Computed values

Within HSE06, TlTaF<sub>6</sub> (space group Fm-3m, #225) is found to have a magnetic moment of 0.00 μB per atom.
Within r2SCAN, Li<sub>2</sub>CrMn<sub>3</sub>As<sub>3</sub> (space group C2/c, #15) is found to have a formation energy of -0.55 eV per atom.
AgF2 (space group Cmce) was studied in r2SCAN, where its density equals 5.77 g/cm³. When AgF2 (Pbca) is measured, the density is 5.942 g/cm³ (293 K).
U<sub>5</sub>B<sub>2</sub>C<sub>5</sub> (space group Cmmm, #65) was studied in r2SCAN, where its formation energy equals -0.37 eV per atom.
Within r2SCAN, Si<sub>3</sub>ON<sub>3</sub>H (space group Cc, #9) is found to have a bulk modulus of 140 GPa, a shear modulus of 62 GPa and a Young's modulus of 162 GPa.
(P<sub>4</sub>NHS<sub>4</sub>)(NH<sub>3</sub>) (space group P1, #1) was studied in r²SCAN+D4, where its formation energy equals -0.23 eV per atom.
KLu2F7 (space group Cmmm) was studied in r2SCAN, where its density equals 5.40 g/cm³, its energy above competing phases equals 33 meV/atom and its cohesive energy equals 5.69 eV/atom.
Within r2SCAN, Rb<sub>2</sub>O<sub>2</sub> (space group Cmce, #64) is found to have a magnetic moment of 0.00 μB per atom.
Within HSE06, KLaHf<sub>2</sub>S<sub>6</sub> (space group C2/m, #12) is found to have a theoretical least direct gap of 3.16 eV.
LiBa<sub>2</sub>ScO<sub>4</sub> (space group Cmc2<sub>1</sub>, #36) was studied in PBE, where its volume equals 17.1 Å³ per atom.
Within r2SCAN, LuScPt<sub>2</sub>In (space group P4<sub>2</sub>/mnm, #136) is found to have a formation energy of -1.15 eV per atom.
Within r²SCAN+U, MnSnO<sub>4</sub> (space group P-42<sub>1</sub>m, #113) is found to have a largest atomic moment of 2.61 μB, a magnetisation of 0.00 T and a lead of parallel spins over the best other order of -16 meV per magnetic atom.
Within r2SCAN, ordered Ba<sub>1.5</sub>Ca<sub>0.5</sub>Bi (space group P4/mmm, #123) is found to have a density of 5.69 g/cm³, a cohesive energy of 3.14 eV/atom and a states at Fermi level of 0.24 per eV per atom.
Na<sub>5</sub>Cu<sub>3</sub>Au<sub>2</sub>O<sub>10</sub> (space group P-1, #2) was studied in r²SCAN+rVV10, where its density equals 5.96 g/cm³, its energy above competing phases equals 16 meV/atom and its cohesive energy equals 3.78 eV/atom.
Cs<sub>2</sub>HgSbI<sub>6</sub> (space group Fm-3m, #225) was studied in r2SCAN, where its formation energy equals -0.93 eV per atom.
UTa<sub>2</sub>N<sub>2</sub> (space group R-3m, #166) was studied in r2SCAN, where its formation energy equals -1.23 eV per atom.
Within r²SCAN+rVV10, SnSiTe<sub>3</sub> (space group P-31m, #162) is found to have a density of 5.59 g/cm³, an energy above competing phases of -29 meV/atom, a cohesive energy of 3.35 eV/atom and a states at Fermi level of 0.40 per eV per atom.
Ir<sub>3</sub>AsS<sub>4</sub> (space group C2, #5) (spin polarisation off) was studied in r2SCAN, where its formation energy equals -0.51 eV per atom.
NO<sub>2</sub>I (space group P4bm, #100) was studied in r²SCAN+D4, where its volume equals 24.6 Å³ per atom.
CsIO<sub>3</sub> (space group Pmn2<sub>1</sub>, #31) was studied in the RPA on formation and cohesion (on PBEsol's orbitals), where its formation energy by the RPA equals -1.02 eV per atom and its cohesive energy by the RPA equals 2.80 eV per atom. In the lab, CsIO3 (phase not stated) shows a formation enthalpy of -525.9 kJ/mol (298 K).
Within r2SCAN, Y<sub>4</sub>CdSi<sub>3</sub>O<sub>13</sub> (space group P6<sub>3</sub>, #173) is found to have a volume of 12.2 Å³ per atom.
Within PBEsol, VO<sub>2</sub> (space group P2<sub>1</sub>/c, #14) is found to have a width W of the frontier d bands of 2.52 eV, a strongest hopping in the frontier d bands of 0.319 eV, a dimensions in which the strong hoppings join the ions of 3 and a spread of the frontier d orbitals' levels of 0.58 eV.
Cr<sub>2</sub>O<sub>4</sub>(OH)·H<sub>2</sub>O (space group P1, #1) was studied in HSE06, where its theoretical band gap equals 2.57 eV.
Within r2SCAN, BaMnAs<sub>2</sub> (space group P2<sub>1</sub>/m, #11) is found to have a largest atomic moment of 3.96 μB, a magnetisation of 0.00 T, a size of the spin polarisation at Fermi level of 0.0 % and a lead of parallel spins over the best other order of -442 meV per magnetic atom.